Simulation summary

Within r2SCAN+D4, a sheet of CuTeSeCl (P21/c) (2 layers) is found to have a hole mass (harmonic mean over directions) of 1.232 m_e.
Within HISS, Fe3N2 (No. 62) is found to have a largest spin moment on one atom of 3.351 μB.
Within HSE06, the (110) surface of BaMgGe (P213) (5.1 Å film) is found to have a surface energy of 0.53 J/m2.
Within r2SCAN+D3(BJ), a neutral N interstitial in Y3PdAuAgIn3 (P3) (27-atom cell, from the pure elements) is found to have a formation energy of -0.24 eV.
A film, in (110) orientation, of PtZr2Mg (thickness of about 12 Å, with substitution of the outermost Mg by In) was studied in HSE06, where its work function equals 4.04 eV.
Within PBEsol, a neutral Mo vacancy (site 3 of 4) in W5Mo7 (P2/m) (24-atom cell, Mo-rich) is found to have a formation energy of 3.26 eV.
Within HSE12s, Zn3S2Se (No. 36) is found to have a calculated smallest direct gap of 3.047 eV.
A film, in (100) orientation, of Ti2C (thickness of about 10 Å, with substitution of the outermost Ti by Cr) was studied in PBEsol (remark: doubtful), where its largest spin moment on one atom equals 2.083 μB.
A neutral Ni monovacancy (VNi) in NiLaGe (No. 194) (pure-element reservoirs, 24-atom supercell) was studied in LDA, where its formation energy equals 1.07 eV.
Within HSE03, the (100) surface of CuLuAs2 (No. 129) (3.8 Å slab) (remark: doubtful) is found to have a calculated band gap of 0.26 eV.
Al4NiPtCu2 (No. 123) was studied in MACE-MPA-0 (machine-learned potential), where its elastic Debye temperature equals 307.1 K.
Within HSE06, a neutral C vacancy in Ti3AuC (Pm-3m) (40-atom cell, from the pure elements) (remark: doubtful: it includes the strain energy of another functional's geometry) is found to have a formation energy of 3.19 eV.